Computed values

tetragonal InTeSe2 (space group P42212); r2SCAN+rVV10; ΔH_f -0.30 eV/atom
rhombohedral Ga2SeS (space group R3m); r2SCAN+rVV10; volume per atom 23.0 Å3/atom
trigonal ScTi2Se6 (space group P-31m); r2SCAN+rVV10; bulk modulus K 39 GPa
triclinic MgCoO3 (space group P-1), double counting: following, bands: pbesol, kelvin: 600; PBEsol+DMFT at 600 K, paramagnetic; calculated energy gap of the paramagnetic state from dynamical mean-field theory 0.0 eV; maximum persistent local moment μ_loc (one Cartesian component, paramagnetic DMFT) 0.98 μB; maximum instantaneous local moment along a single axis (DMFT) 1.55 μB
orthorhombic YbPaO3 (space group Pnma); r²SCAN; rigidity modulus 51 GPa; Young's modulus E 135 GPa
trigonal Rb6Ti7Te14 (space group P-3); r²SCAN; ΔH_f -1.00 eV/atom
(10-1) monoclinic VCo3Pd2 surface (space group C2/m); PBEsol; E_vac − E_F 4.92 eV
Ag22Cd14Zn8S9 (space group P-4m2), along: 0 0 1; r2SCAN+rVV10; ideal tensile strength σ_ideal 7.4 GPa; ε at σ_max in tension 16 %
trigonal MnS (space group P-3m1); r2SCAN+rVV10; bulk modulus K 68 GPa; vs measured: MnS (alabandite, Fm-3m): bulk modulus = 72 GPa (powder, isothermal, static compression)
AlSi3N5 (space group Pm), no spin; r²SCAN; calculated minimum direct band gap 2.07 eV
hexagonal Al2Hf3N5 (space group P63/mmc); r²SCAN; net magnetic moment μ 0.05 Bohr magnetons per atom
tetragonal Be3P2 (space group I41/acd); HSE06; calculated minimum direct band gap 1.49 eV
cubic MnGa3As4 (space group P-43m); r²SCAN; calculated E_g 0.00 eV
monoclinic V(AsO4)F (space group Cm); r2SCAN+U+rVV10; crystal density 3.21 g/cc; E_hull (compound itself excluded from the hull) 167 meV/atom
Co5Cu3Be6 (space group P4/mmm); PBEsol (remark: the magnetic order is undecided); net magnetic moment μ 0.11 Bohr magnetons per atom
rhombohedral Fe3Co2Ga3 (space group R3m); r²SCAN; crystal density 8.48 g/cc; E_hull (compound itself excluded from the hull) 120 meV/atom; E_coh 4.06 eV/atom; DOS at the Fermi level 0.52 per eV per atom